Simulation summary

rutile TiO₂/SiO₂ (001) superlattice, cation planes per layer: 3/3, stress: zero, SG Amm2, axes: ideal rutile with a ≤ b by r²SCAN+rVV10 (remark: not checked against measurements) → lattice constant a 4.364 Å, lattice constant b 4.364 Å, lattice constant c 2.846 Å, volume per formula unit 27.09 Å³, largest deviation of a cell angle from 90° 0.5 degrees
interstitial O in amorphous Ga2O3, at a site where it rests at charge 0 as a peroxide ion, with O bonded to Ga at 1.88 Å, Ga at 2.08 Å, and O bonded to Ga at 1.88 Å, Ga at 2.01 Å by HSE06 (relaxed in HSE06) (remark: a learned potential made the glass; not checked against measurements, and a related check on crystals missed; one site in one model) → transition level above valence band (0/-2) 1.78 eV
CH₃CH₂OH* → CH₃CH₂O* + H* on Rh(111) precovered with 6.0 Cl/nm², lateral cell area: 1.01 nm² by harmonic transition-state theory on optB88-vdW//rev-vdW-DF2 (remark: the same calculation in rev-vdW-DF2 missed its lab check on clean surfaces' barriers) → log10 of the forward rate constant in s⁻¹ (200 °C) 3.0, log10 of the forward rate constant in s⁻¹ (300 °C) 4.7, log10 of the forward rate constant in s⁻¹ (400 °C) 6.0, log10 of the backward rate constant in s⁻¹ (300 °C, per site at unit coverages) 8.0
tetragonal (P42/nmc) Hf0.5Zr0.5O2 with Ge on 3.12% of the cation sites and Ti on 3.12% of the cation sites, stress-free, one quasi-random Hf15Zr15GeTiO64 cell by HSE06 (remark: not checked against measurements; the tetragonal cell is distorted, and is tetragonal only on average; the cell is held, and may deform if free) → mean optical permittivity 4.58
H₃PO₄-promoted Si–N hydrolysis of the silicon nitride model cluster Si(OH)₃-NHSiH₃ in water, 3 additional explicit H₂O, etchant at 1 mol L⁻¹, associative reaction path by ωB97M-V/SMD//B3LYP-D4 (remark: this method missed its lab check; ωB97M-V's Si-N barriers are far below those from measured etch rates) → Gibbs energy barrier at 25 °C (largest rise from the reactants or any minimum reached first) 40.7 kJ/mol, log10 of the Eyring rate per bond in s⁻¹ (25 °C, 1 mol/L of etchant) 5.7, log10 of the second-order Eyring rate constant per bond in L mol⁻¹ s⁻¹ (25 °C, dilute limit) 5.7
α-PbO₂-type TiO₂ with 2 Y and 1 Mo both substituting for Ti per 8 formula units, lowest in energy of the arrangements tried, cell shape and volume relaxed, space group P1 by HSE06 on r²SCAN+rVV10 geometries (remark: not checked against measurements; the α-PbO2-type cell is partly reconstructed; the α-PbO2-type cell's phonons weren't tested) → calculated band gap 3.66 eV
gaseous Fe(CO)3(SMe2)⁻, doublet, anion of: tricarbonyl(dimethyl sulfide)iron by ωB97X-D3(BJ) → shortest Fe-C distance (center to ligand) 1.764 Å, longest Fe-C distance (center to ligand) 1.770 Å, Fe-S distance 2.185 Å, smallest C-Fe-C angle 100 degrees, largest C-Fe-C angle 116 degrees, smallest C-Fe-S angle 104 degrees
low-density a-InGaZnO₄ (ρ = 4.75 g/cm³), Ga atom (bonded to 4 O; 3.25 Å from the defect) at an O vacancy holding one H (charge -1; as H on metal; the missing O was bonded to 2 In and 1 Ga; nearest metals Ga at 1.7 Å, In at 1.9 Å, Ga at 3.3 Å, Zn at 3.6 Å and In at 3.7 Å) by r2SCAN (remark: not checked against measurements; a learned potential made the glass; it may ionize in a larger cell; metals trap two of the electrons, and in HSE06 such forms are almost never as stable as charge +1; without the cell's charged background, about 0.2 eV higher per unit of positive charge; with the core hole its sign may differ) → initial-state Ga 1s binding-energy shift (relative to its element's mean in the defect-free film) -0.13 eV, initial-state Ga 1s binding-energy shift (relative to the same atom without the defect) 0.00 eV
surface reaction cyclo[CH₂CH₂CH₂CH₂CH₂](ads) → cyclo[CH₂CH₂CH₂CH₂CH](ads) + H(ads) on Ru(10-11) by r²SCAN+rVV10//rev-vdW-DF2 (remark: the same calculation in rev-vdW-DF2 missed its lab check) → activation barrier from the adsorbed reactant 0.48 eV, energy of the transition state relative to the gas-phase reactant -0.33 eV
Zr_Mo-V_S defect pair in a free-standing 2H-MoS₂ monolayer by r²SCAN+rVV10 (remark: not checked against measurements) → binding energy (positive if they attract) (between neutral defects) 0.34 eV
the aqueous cleavage of the Ga-P bond of Ga(OH)2(H2O)-PH2 (a cluster model of GaP) by OH⁻, 1 further explicit water, etchant at 1 mol/L, hydrolysis by ωB97M-V/C-PCM//B3LYP-D4 (remark: this method missed its lab check; the change with temperature is unreliable; the metal has fewer neighbors than in many solids, so may react far more easily than its film; the metal may hold too few waters; with so few waters the separated reactants lie too high, so the etchant seems too reactive; ωB97M-V's barriers on metals are below measured ones) → log10 of the Eyring rate per bond in s⁻¹ (80 °C, 1 mol/L of etchant) -2.0
gaseous Ti(MeCp)(OEt)3 by PBE0-D3(BJ) → shortest Ti-C distance (centre to ligand) 2.367 Å, longest Ti-C distance (centre to ligand) 2.422 Å, shortest Ti-O distance (centre to ligand) 1.801 Å, longest Ti-O distance (centre to ligand) 1.834 Å, intrinsic atomic orbital charge on the central Ti 1.43 e, Bader charge on the central Ti 2.18 e
dissociation of adsorbed MoO₂Cl₂ into adsorbed MoOCl₂ and O on Mo(111) by rev-vdW-DF2 (remark: it probably has a faster way to split) → Mo-O distance in the transition state (breaking bond) 2.74 Å, magnitude of the transition state's imaginary frequency (rigid slab) 155 cm-1, net Bader charge on the adsorbate in the transition state -2.32 e, zero-point correction to the forward barrier -0.03 eV
gas-phase reaction Al(N(CH3)2)2(iPr-amd) → AlH(N(CH3)2)(iPr-amd) + CH3NCH2, iPr-amd: N,N'-diisopropylacetamidinate by ωB97M(2)//PBE0-D3(BJ) (remark: the same calculation in ωB97M-V missed its lab check on main-group barriers) → activation enthalpy at 298 K (one step) 219.8 kJ/mol
gaseous WSF, name: fluorosulfidotungsten by PBE0-D3(BJ)//ωB97X-D3(BJ) (remark: not checked against measurements; a ground state's spin is unsure) → adiabatic electron affinity 1.78 eV, anion vertical detachment energy 1.88 eV
cubic rock salt GaN:O (O on 6.25% of anion sites) with compensating cation vacancies on 2.08% of cation sites, fully relaxed Ga₄₇N₄₅O₃ supercell by LDA (remark: the same calculation in r2SCAN+rVV10 missed its lab check) → energy relative to the wurtzite phase 817.1 meV per formula unit